Calculations on Se substituting for S (site 1 of 3) in Cu3PS4 [Pmn21] (1 in 16) with r2SCAN meta-GGA yield a unit-cell edge length a of 7.238 angstrom, a b-axis length of 6.325 angstrom, a unit-cell edge length c of 6.057 angstrom, a mean distance between the dopant and its 4 nearest neighbours of 2.355 angstrom and a change in average atomic volume of 1.123 %.